Computed values

DFT-PBEsol gives ScAl2B6 in #191 an elastic modulus C33 of 383.3 GPa, an elastic modulus C44 of 92.95 GPa, a ν_VRH of 0.194, a v_L (polycrystal) of 10.83 km s⁻¹, a transverse sound velocity v_t of the polycrystalline aggregate of 6.669 km s⁻¹ and a Debye temperature from elastic constants of 1059 K. rVV10 predicts that ZrWS3Te in #156 has an elastic modulus C33 of 50.16 GPa, an elastic modulus C44 of 8.26 GPa and a ν_VRH of 0.296. rev-vdW-DF2 predicts that Sb2S2Se in #160 has an elastic modulus C33 of 39.70 GPa, an elastic modulus C44 of 22.46 GPa, a ν_VRH of 0.236 and a m_h* (harmonic average over directions) of 0.882 mₑ. hybrid DFT (HSE06) gives Ti2NP in #194 an elastic modulus C33 of 434.4 GPa, an elastic modulus C44 of 193.8 GPa, a ν_VRH of 0.230, a v_L (polycrystal) of 9.188 km s⁻¹, a transverse sound velocity v_t of the polycrystalline aggregate of 5.444 km s⁻¹ and a Debye temperature from elastic constants of 786.3 K. hybrid DFT (HSE06) gives Hf5Pd3 in #123 an elastic modulus C33 of 175.9 GPa, an elastic modulus C44 of 51.35 GPa, a ν_VRH of 0.337, a v_L (polycrystal) of 4.005 km s⁻¹, a transverse sound velocity v_t of the polycrystalline aggregate of 1.988 km s⁻¹ and a Debye temperature from elastic constants of 247.6 K. DFT-PBEsol predicts that Y4CuZn2Al in #166 has an elastic modulus C33 of 133.5 GPa, an elastic modulus C44 of 31.90 GPa, a ν_VRH of 0.285, a v_L (polycrystal) of 4.564 km s⁻¹, a transverse sound velocity v_t of the polycrystalline aggregate of 2.502 km s⁻¹ and a Debye temperature from elastic constants of 298.0 K. DFT (r2SCAN) gives CdCuOS in P4/nmm an elastic modulus C33 of 45.90 GPa, an elastic modulus C44 of 5.27 GPa and a ν_VRH of 0.340. hybrid DFT (HSE06) predicts that ZrHfNbN3 in P3m1 has an elastic modulus C33 of 470.4 GPa, an elastic modulus C44 of 222.7 GPa, a ν_VRH of 0.254, a v_L (polycrystal) of 7.283 km s⁻¹, a transverse sound velocity v_t of the polycrystalline aggregate of 4.180 km s⁻¹ and a Debye temperature from elastic constants of 616.0 K.